With r2SCAN meta-GGA, we obtain for the (110) surface of CoCu2 (I4/mmm) (5.2 Å film) a density of states within about 0.2 eV of the Fermi energy of 0.403 states/eV per atom, a spin polarization P close to the Fermi level of -30.04 % and a maximum atom-resolved spin moment of 1.969 μB. With r2SCAN meta-GGA, we obtain for the (110) surface of TiVGe4 (F222) (4.2 Å film) a density of states within about 0.2 eV of the Fermi energy of 0.424 states/eV per atom. Calculations on Fe3CoPtNi (P3m1) with revPBE yield a density of states within about 0.2 eV of the Fermi energy of 0.762 states/eV per atom, a spin polarization P close to the Fermi level of -47.69 % and a maximum atom-resolved spin moment of 2.640 μB. Calculations on the (100) surface of MgAg3 (I4/mmm) (4.1 Å film) with revPBE+D3(BJ) yield a density of states within about 0.2 eV of the Fermi energy of 0.374 states/eV per atom. With DFT (PBE), we obtain for the (001) surface of W2MoSi6 (Immm) (9.7 Å film) a density of states within about 0.2 eV of the Fermi energy of 0.513 states/eV per atom. Calculations on the orthorhombic PdGe(001) surface (9.3 Å slab) with DFT (PBEsol) yield a density of states within about 0.2 eV of the Fermi energy of 0.544 states/eV per atom. With DFT (PBEsol), we obtain for the TiCu2(001) surface (Cmcm, orthorhombic) (8.7 Å slab) a density of states within about 0.2 eV of the Fermi energy of 0.713 states/eV per atom. With DFT (PBE), we obtain for the (010) surface of IrCu5Al4 (C2/m) (6.0 Å film) a density of states within about 0.2 eV of the Fermi energy of 0.433 states/eV per atom. Calculations on a 2D slab of HfZr2TaS8 (P2, monoclinic) (2 layers thick) with PBE+D3(BJ) yield a density of states within about 0.2 eV of the Fermi energy of 0.336 states/eV per atom. Calculations on Y2Al3As2 (C2/m) with DFT (PBEsol) yield a density of states within about 0.2 eV of the Fermi energy of 0.335 states/eV per atom. Calculations on AlCu (R-3m, rhombohedral) with DFT-LDA yield a density of states within about 0.2 eV of the Fermi energy of 0.305 states/eV per atom and an average Fermi velocity of 9.787 10⁵ m/s. With DFT (PBEsol), we obtain for CaBe2Ge2 (P4/nmm) a density of states within about 0.2 eV of the Fermi energy of 0.166 states/eV per atom.